Within r2SCAN+rVV10, orthorhombic LiGaSb4 [F222] is found to have a volume per atom of 28.6 A^3/atom. HgZnTe2 [I-42d] was studied in HSE, where its calculated minimum vertical gap between the valence and conduction bands equals 0.98 eV. Within r²SCAN, the rhombohedral Sc2AsTe(10-14) surface [R-3m] is found to have a surface energy γ of 0.81 J m-2. Within Boltzmann equation in the hybrid HSE06, delafossite LaCuO2 [R-3m] (temperature: 300) is found to have an average lattice thermal conductivity at 300 K from the Boltzmann transport equation (HSE06) of 17.97 W m⁻¹ K⁻¹, a LTC in the most thermally resistive direction at 300 K from the phonon Boltzmann equation at the HSE06 level of 14.45 W m⁻¹ K⁻¹, a HSE06 Boltzmann-transport lattice thermal conductivity anisotropy (highest/lowest direction) at 300 K of 1.73, a HSE06-BTE average phonon linewidth normalized by frequency at 300 K of 2.61 % and a relative coherence contribution to the lattice thermal conductivity at 300 K (BTE, HSE06) of 0.89 %.